First-principles data

Formula; Symmetry; Case; Functional; Remark; Result
adsorbate-free W (110) facet; -; "C atom (bonded to H and 2 C, and to 2 W of the surface; C-C 1.44 to 1.46 Å, C-surface W 2.54 to 2.62 Å) of intact adsorbed benzotriazole, adsorbed at a surface density of 0.88 × 10¹⁴ per cm²"; r2SCAN ΔSCF on r2SCAN+rVV10 geometries; its lab check passed, but had no case like this; C 1s BE (vs. EF, one-point calibration to experiment) 284.58 eV
gold; Fm-3m, No. 225; substitutional bismuth atom (Bi(Au)); PBEsol on r2SCAN geometries; not checked against measurements; E_sol(Bi) vs. bulk Bi 0.35 eV
adsorbate-free Pt (111) facet; -; "surface Pt atom (bonded to 9 Pt, and to W of the adsorbate; 0.1 Å above the adsorbate-free surface's top heavy atom; one of 3 alike) beside the adsorbed product of the step WCl4* → WCl3* + Cl* (earlier: WCl5 dissociates at its bond to Cl), adsorbed at a surface density of 0.94 × 10¹⁴ per cm²"; RPBE ΔSCF on r2SCAN+rVV10 geometries; "its lab check passed, but had no case like this; the program warned about the relaxation's electronic state; the product may have lower forms"; "Pt 4f7/2 BE (vs. EF, one-point calibration to experiment) 71.40 eV; ΔEB(Pt 4f7/2) relative to the substrate line 0.34 eV"
bare Mo(110); -; "band of the symmetric Mo-C stretch of CH3 bonded to three Mo (mixed with the rock of CH3 bonded to three Mo; one mode per cell) at the reacting site before the step Me* → CH2* + H* (earlier: Me is adsorbed alone), 1.1 nm² cell"; rev-vdW-DF2; not checked against measurements; infrared intensity per cell for polarization perpendicular to the surface 0.1 km/mol
Si0.5Ge0.5(100)-2×1 with one Cl saturating the dangling bond of each dimer atom; -; "etch step (*Ge)2SiCl2 → the surface without it + SiCl2(g) (SiCl2 leaving; once the site has reacted with 1 HCl), at the Si that starts bonded to Cl at 2.05, Cl at 2.07, Ge at 2.40 and Ge at 2.41 Å, whose 2.41 Å bond breaks, whose 2.40 Å bond breaks, 1.22 nm² cell"; rev-vdW-DF2//r2SCAN+rVV10; "r2SCAN+rVV10 missed its lab check on desorption; includes the strain of a crowded layer; one random arrangement of the alloy"; "ΔE_rxn (to separated products) 1.92 eV; E_des of the gaseous product 0.76 eV"
aluminium nitride; -; scandium replacing aluminum adjacent to yttrium replacing aluminum (Sc(Al)–Y(Al)), charge -1, spin 1/2, about C1 symmetry, nucleus: N with 4 Al at 1.87 to 1.93 Å, 3.62 Å from the atom with the most spin; r2SCAN on HSE06 geometries; in a test radical the isotropic part was over 25% off the all-electron value; "isotropic hyperfine parameter A_iso of ¹⁴N 16.8 MHz; ¹⁴N anisotropic hyperfine constant b (A∥ = a + 2b) 0.96 MHz"
AlH2(iPr-amd) adsorbed on Al/Cu-terminated η2-CuAl(001) (axes b < c < a); -; iPr-amd: N,N'-diisopropylacetamidinate; rev-vdW-DF2; -; "change in zero-point vibrational energy (ZPVE) upon adsorption 0.05 eV; net Bader charge of the adsorbate -0.68 e; work function change upon adsorption at one adsorbate per 1.48 nm² -1.10 eV; wavenumber of the stiffest harmonic adsorbate mode 3061 1/cm"
HI adsorbed on bare monoclinic ZrO2(-111); -; coverage 0.75 per nm², reacted: split into I (on Zr) and H (on O), 1 I-H bond opened; HSE06-D3//r2SCAN+rVV10; "not checked against measurements; other products may be lower"; E_ads for reactive adsorption from the gas phase (negative if exothermic) -2.42 eV
bare C54-TiSi2(001); -; N atom (bonded to 2 C and Zr) of intact adsorbed Zr(NMe2)4, coverage 0.64 per nm²; r2SCAN ΔSCF on r2SCAN+rVV10 geometries; "not checked against measurements; the thin slab distorts; the surface is metastable, as it has a lower form; a bond of the surface opens; the hole is probably overscreened in this small cell; a charge-transfer final state, so the main line may lie higher"; "N 1s BE shift (adsorbate-free surface WF added, ref. N bonded to 2 C and Zr in TDMAZ gas) -0.84 eV; final-state (screening) part of the N 1s shift (relative to N bonded to 2 C and Zr in gaseous Zr(NMe2)4, after adding the adsorbate-free surface's work function) -1.75 eV"
hydroxylated monoclinic HfO2(-111) surface with terminal and bridging OH densities of 2.3 and 2.3 nm⁻², respectively; -; reaction O-H* + SiH2(NEt2)2 → O-SiH2(NEt2)* + HNEt2 (first ligand exchange), 1.31 nm² simulation cell; r2SCAN+rVV10; "this method missed its lab check on barriers; a barrierless path may exist; a higher saddle may lie on the way; a lower path may exist; the by-product is still bonded; the reference surface relaxed to a lower form"; ΔE‡_rev (adsorbed products) 0.39 eV
amorphous In-Ga mixed oxide with a molar In-to-Ga ratio of 1:2; -; "O atom (bonded to 2 In and 1 Ga; 2.67 Å from the defect) at interstitial H (charge -1; as a hydroxyl; nearest metals Ga at 2.5 Å, In at 2.6 Å, Ga at 2.8 Å, In at 2.9 Å and Ga at 2.9 Å)"; r²SCAN; "such values missed their lab check; a learned potential made the glass; metals trap two of the electrons, and in HSE06 such forms are almost never as stable as charge +1; includes a lasting rearrangement of the glass"; "C_Q(¹⁷O) 4.80 MHz; electric field gradient asymmetry parameter 0.47"
α-phase PdCl2(110); -; reaction Pd(PEt3)* + 2 Cl* → Pd vacancy + PdCl2(PEt3)(g) at a top Pd atom (originally bonded to 4 Cl), in-plane supercell area: 1.55 nm2; rev-vdW-DF2//r2SCAN+rVV10; not checked against measurements; desorption energy (E_des) of the etch product 2.95 eV
amorphous In-Ga-Zn oxide (In:Ga:Zn = 1:1:2); -; "O atom (bonded to 1 Ga and 2 Zn; 3.31 Å from the defect) at an O vacancy (charge +2; the missing O was bonded to 2 Ga and 1 Zn; nearest metals Zn at 2.6 Å, Ga at 2.9 Å, Ga at 3.0 Å, Zn at 3.1 Å and Zn at 3.2 Å)"; r²SCAN; "not checked against measurements; a learned potential made the glass; includes a lasting rearrangement of the glass; without the cell's charged background, about 0.2 eV higher per unit of positive charge; with the core hole its sign may differ"; "O 1s XPS binding energy shift (initial-state approximation) referenced to the mean of all O sites in the defect-free film -0.02 eV; initial-state ΔBE(O 1s) vs. the same atom without the defect 0.26 eV"
Rh in place of one Ru atom in the top plane of the Ru(10-11) surface; -; -; RPBE on rescaled rev-vdW-DF2 geometries; the same calculation in rev-vdW-DF2 missed its lab check on pure metals; "substitution energy of Rh for Ru relative to bulk Rh and bulk Ru -0.44 eV; solute segregation energy (zero at the corresponding site 4.4 Å deep, negative where this site is more stable) -0.42 eV"
short-circuited metal-ferroelectric-metal capacitor with (001)-oriented Pca21 Hf0.5Zr0.5O2 and TaC(110) electrodes; -; single-domain ordered-alloy slab with 8 cation planes, rock-salt-structured TaC strained to match it, abrupt contacts, P = 0 for cubic fluorite; TASK on r2SCAN+rVV10 geometries; "the same calculation in r2SCAN+rVV10 missed its lab check; includes any change in the interface's bonding"; change in electron barrier height on polarisation reversal (pointing away from the electrode minus towards it) 1.26 eV
rhombohedral lanthanum aluminum oxide; -; calcium replacing lanthanum adjacent to fluorine replacing oxygen (Ca(La)–F(O)), lowest formation energy configuration for each q; HSE06; "rough, as the host's stress is far from linear; depends on the cell's size; not checked against measurements"; "ΔE^f (q = 0, hydrostatic, ΔV/V0 = -1.5%) -30 meV; ΔE^f (q = 0, hydrostatic, ΔV/V0 = +1.5%) 25 meV; change in defect formation energy at +2% biaxial strain in the (001) plane for charge state 0 423 meV"